First-principles data

ωB97X-D3(BJ) run on gaseous GaMe2(O2CH)⁺, doublet, cation of: (formato)dimethylgallium finished: stockholder (Hirshfeld) charge on Ga = 0.69 e, lowest sum of Hirshfeld atomic charges over one CH3 ligand = 0.07 e, most positive Hirshfeld partial charge among the CH3 ligands = 0.29 e, Hirshfeld charge on the formato ligand = -0.05 e, net Hirshfeld spin population at the Ga site = 0.15, Hirshfeld spin population per methyl ligand (minimum value) = 0.13
ωB97X-D3(BJ) run on gaseous GaMe2(OMe)⁺, doublet, cation of: methoxodimethylgallium finished: stockholder (Hirshfeld) charge on Ga = 0.69 e, Hirshfeld fragment charge per coordinated methyl group = 0.00 e, Hirshfeld partial charge on the methoxido ligand = 0.32 e, net Hirshfeld spin population at the Ga site = 0.01, Hirshfeld spin density on each methyl ligand = 0.02, methoxido ligand spin population from Hirshfeld analysis = 0.95